Computed values

formula; symmetry; method; remark; result
Y3SnN; P63/mmc; DFT-r2SCAN; -; "maximum magnetic moment on an individual atom 0.13 Bohr magnetons; Js 0.14 T; magnitude of the spin polarization at the Fermi level 17 %"
orthorhombic Sr5In; Pnma; DFT-r2SCAN; -; "maximum magnetic moment on an individual atom 0.21 Bohr magnetons; Js 0.03 T; magnitude of the spin polarization at the Fermi level 26 %"
orthorhombic MnCH3PO3·H2O; Pmn2_1; r2SCAN+U+rVV10; -; "maximum magnetic moment on an individual atom 4.23 Bohr magnetons; Js 0.00 T; energy of the lowest non-ferromagnetic order relative to the ferromagnetic state -8 meV per magnetic atom"
hexagonal U3ScSb5; P6_3/mcm; r2SCAN+rVV10; the magnetic order is undecided; "maximum magnetic moment on an individual atom 2.49 Bohr magnetons; Js 0.38 T; magnitude of the spin polarization at the Fermi level 54 %; energy of the lowest non-ferromagnetic order relative to the ferromagnetic state 0.0 meV per magnetic atom"
tetragonal Sr10Co4N9; P4/n; DFT-r2SCAN; the magnetic order is undecided; "maximum magnetic moment on an individual atom 2.01 Bohr magnetons; Js 0.05 T; energy of the lowest non-ferromagnetic order relative to the ferromagnetic state -7 meV per magnetic atom"
monoclinic EuZrSi2O7; C2; DFT-r2SCAN; the magnetic order is undecided; "maximum magnetic moment on an individual atom 6.62 Bohr magnetons; Js 0.58 T; energy of the lowest non-ferromagnetic order relative to the ferromagnetic state 1 meV per magnetic atom"
hexagonal Hf2CuAl3; P6_3/mmc; DFT-r2SCAN; -; "maximum magnetic moment on an individual atom 0.35 Bohr magnetons; Js 0.14 T; magnitude of the spin polarization at the Fermi level 12 %; energy of the lowest non-ferromagnetic order relative to the ferromagnetic state 9 meV per magnetic atom"
triclinic Ba16InZr3O24; P1; r2SCAN0; the magnetic order is undecided; "maximum magnetic moment on an individual atom 0.84 Bohr magnetons; Js 0.01 T"
cubic YCu7O12; Im-3; DFT-r2SCAN; -; "maximum magnetic moment on an individual atom 0.76 Bohr magnetons; Js 0.00 T; energy of the lowest non-ferromagnetic order relative to the ferromagnetic state -101 meV per magnetic atom"
tetragonal Fe2Pt; I4_1/amd; DFT-r2SCAN; -; "maximum magnetic moment on an individual atom 3.14 Bohr magnetons; Js 1.85 T; magnitude of the spin polarization at the Fermi level 60 %; energy of the lowest non-ferromagnetic order relative to the ferromagnetic state 78 meV per magnetic atom"
monoclinic CaCeTiN3; C2/c; DFT-r2SCAN; -; "maximum magnetic moment on an individual atom 0.88 Bohr magnetons; Js 0.13 T; energy of the lowest non-ferromagnetic order relative to the ferromagnetic state 1 meV per magnetic atom"
monoclinic Gd16AgCu15O48; C2/m; DFT-HSE06; the magnetic order is undecided; "maximum magnetic moment on an individual atom 6.87 Bohr magnetons; Js 0.00 T"
triclinic Co16Al15B; P-1; DFT-r2SCAN; -; "maximum magnetic moment on an individual atom 0.61 Bohr magnetons; Js 0.00 T; magnitude of the spin polarization at the Fermi level 0.00 %"
orthorhombic YNiH3; Cmcm; DFT-r2SCAN; -; "maximum magnetic moment on an individual atom 0.64 Bohr magnetons; Js 0.20 T; magnitude of the spin polarization at the Fermi level 33 %; energy of the lowest non-ferromagnetic order relative to the ferromagnetic state 5 meV per magnetic atom"
orthorhombic MnNi12Si12; Pmmm; DFT-r2SCAN; -; "maximum magnetic moment on an individual atom 3.55 Bohr magnetons; Js 0.00 T; magnitude of the spin polarization at the Fermi level 0.00 %; energy of the lowest non-ferromagnetic order relative to the ferromagnetic state -48 meV per magnetic atom"
tetragonal Sc3RuCl4; I4/m; r2SCAN+rVV10; the magnetic order is undecided; "maximum magnetic moment on an individual atom 0.27 Bohr magnetons; Js 0.00 T; magnitude of the spin polarization at the Fermi level 0.00 %; energy of the lowest non-ferromagnetic order relative to the ferromagnetic state 0.0 meV per magnetic atom"